Calculated properties

Formula & Symmetry & Case & Theory & Remark & Result \\
\hline
In-Zn-O in the amorphous phase (In:Zn at. ratio 1:5) & - & O atom (bonded to 1 In and 3 Zn; 1.71 Å from the defect) at interstitial H (charge +1; as a hydroxyl; nearest metals Zn at 2.4 Å, Zn at 2.4 Å, Zn at 2.5 Å, In at 2.7 Å and Zn at 2.7 Å) & DFT (r2SCAN) & not checked against measurements; a learned potential made the glass; without the cell's charged background, about 0.2 eV higher per unit of positive charge; with the core hole its sign may differ & initial-state chemical shift of the O 1s binding energy from its mean in the defect-free film 0.22 eV; change in the atom's initial-state O 1s binding energy on introducing the defect -0.07 eV \\
bixbyite In2O3 & Ia-3 & Ga on In's site next to Ga on In's site, charge +1, spin 1/2, on the In site with 6 O at a mean 2.18 Å and the In site with 6 O at a mean 2.19 Å, about C1 symmetry, nucleus: In with 6 O at 2.13 to 2.27 Å, 4.78 Å from the atom with the most spin & hybrid DFT (HSE06) & the isotropic part lacks core polarization & principal ¹¹⁵In hyperfine coupling constant of smallest magnitude -32.6 MHz; intermediate-magnitude principal value of the ¹¹⁵In hyperfine tensor -37.0 MHz; ¹¹⁵In HFC tensor principal value of greatest magnitude -37.2 MHz \\
copper (Cu) & Fm3̄m & ordered alloy formed by replacing 1 out of every 16 Cu atoms with Te, neutral Cu₁₅Te cell of space group Im-3m, uniaxial tension along [110], other stress components relaxed & DFT (r2SCAN) & - & transverse strain perpendicular to the loading direction and to [001] at 1% tensile strain 0.2 %; transverse strain perpendicular to the loading direction and to [001] at 2.5% tensile strain 0.4 %; transverse strain perpendicular to the loading direction and to [001] at 5% tensile strain 1.0 %; transverse strain perpendicular to the loading direction and to [001] at 6.2% tensile strain 1.4 %; transverse strain perpendicular to the loading direction and to [001] at 7.5% tensile strain 1.7 %; transverse strain perpendicular to the loading direction and to [001] at 8.8% tensile strain 2.1 % \\
Sn/β-Si₃N₄(0001) (single adatom, clean surface) & - & without surface reaction & r2SCAN+rVV10 & this method missed its lab check; the surface is metastable, as it has a lower form & energy gain on adsorption of an isolated atom, E(slab) + E(free atom) − E(adatom/slab) 4.01 eV \\
rhombohedral YOF & R-3m & Li on Y's site, with the pure elements as reservoirs & rev-vdW-DF2 with HSE06 band edges & not checked against measurements & formation energy with the Fermi level at midgap 5.50 eV; most stable charge state with the Fermi level at midgap -2 e \\
anatase TiO2 & I41/amd & Mg on Ti's site, net spin 1 μB at charge -1 and 0 μB at charge -2 & HISS & one charge is never the lowest (negative U); the carrier changes its orbital on the way; the host also self-traps holes; such barriers missed their lab check, and real ones can be far lower & Marcus barrier for valence-band hole capture by the -2 charge state 0.00 eV \\
SiO₂ on Si(001) under 1.5% biaxial tensile strain & - & Si vacancy (charge -1; spin moment 1 μB; 7.6 Å into the Si from the interface; nearest its centre are Si at 1.8 Å, Si at 2.0 Å and Si at 2.1 Å) in a stack & PBEsol on HSE06 geometries & atoms' shifts narrowly missed their lab check; one small model of the interface & defect-induced initial-state Si 2p binding-energy shift averaged over 2 atoms 3.7 Å from the defect center -0.29 eV; defect-induced initial-state Si 2p binding-energy shift averaged over 2 atoms 3.8 Å from the defect center (lower-valued of 2 site types at that distance) -0.32 eV; defect-induced initial-state Si 2p binding-energy shift averaged over 2 atoms 3.8 Å from the defect center (higher-valued of 2 site types at that distance) -0.26 eV; defect-induced initial-state Si 2p binding-energy shift averaged over 2 atoms 3.9 Å from the defect center (lower-valued of 2 site types at that distance) -0.47 eV; defect-induced Si 2p XPS binding energy shift in the initial-state approximation for the one atom of the higher-valued of 2 types located 3.9 Å from the center of the defect -0.43 eV; defect-induced initial-state Si 2p core-level shift for one atom 4.0 Å from the defect center -0.33 eV \\
single N atom inserted into amorphous Ta₅₀N₃₂O₁₈ & - & mean over sampled cells, zero-point vibrations neglected & RPBE on rescaled r2SCAN geometries & not checked against measurements; a cell of the glass isn't fully settled; the settled glass's own saddles weren't calculated, which makes the barrier unsure; an unconverged hop may be higher; exchange with the host's own atoms wasn't searched, and may be easier; for H in metallic glasses such barriers are mostly above the measured ones; a learned potential made the glass & permeability activation energy EΦ per atom referenced to N₂(g) 0.69 eV \\
Ga-Zn-O in the amorphous phase (Ga:Zn at. ratio 1:2) & - & Ga atom (neighbours O at 1.79, 1.80, 1.85 and 1.87 Å; nearest metal Zn at 3.21 Å; 2.52 Å from the defect) at interstitial H (charge +1; as a hydroxyl; nearest metals Zn at 2.5 Å, Ga at 2.5 Å, Zn at 2.6 Å, Zn at 2.9 Å and Zn at 3.1 Å) & HSE06 ΔSCF on r2SCAN geometries & not checked against measurements; a learned potential made the glass; without the cell's charged background, about 0.2 eV higher per unit of positive charge & ΔBE(Ga 2p) relative to the Ga mean in the defect-free film 0.10 eV \\
Pd(111) with 1.0 F/nm² on the terrace & - & etch step *Pd + *F → PdF(g) (the Pd is an adatom, and takes F from the terrace), lateral cell area of 1.05 nm² & RPBE//r2SCAN+rVV10 & not checked against measurements; a higher saddle may lie on the way; its electronic state is in doubt & activation energy 0.03 eV; reverse activation energy from the adsorbed products 0.31 eV \\
theta-alumina & - & H–vacancy complex (Hᵢ–Va_Al), Cs geometry, charge q = -1 & HSE06 at r2SCAN's lattice & - & H-O bond distance at the defect site 0.967 Å; H···O distance from the defect H atom to the nearest acceptor it points toward 2.131 Å \\
dinickel silicide (Ni₂Si) & Pnma & Mg diffusion by exchange with a vacancy, Ni-substitutional, in a pair with V_Ni, axes chosen so that c > a > b & optB86b-vdW on r2SCAN geometries & not checked against measurements & Eb(solute–vacancy), with Eb > 0 for attraction 0.28 eV \\